Simulation summary

[r²SCAN+rVV10] Ti3Sn5S12 in Pm: mh* (⊥ bc plane) = 0.51 m_0, m*h,b = 0.77 m_0, m*h,∥c = 1.6 m_0
[hybrid DFT (HSE06)] CsTcP (cesium technetium phosphide) in P4/nmm, No. 129: theoretical energy gap = 0.00 eV
[r²SCAN + spin-orbit coupling] MgSc2HfS6 (magnesium scandium hafnium sulfide) in R3, No. 146: Eg (r2SCAN+SOC) = 2.01 eV
[r²SCAN+rVV10] intermetallic PdBi2 in Fm-3m, No. 225: Pd 4d partial density of states at the Fermi level per eV per Pd atom = 0.18, Bi 6s partial density of states at the Fermi level per eV per Bi atom = 0.054, Bi 6p partial density of states at the Fermi level per eV per Bi atom = 0.33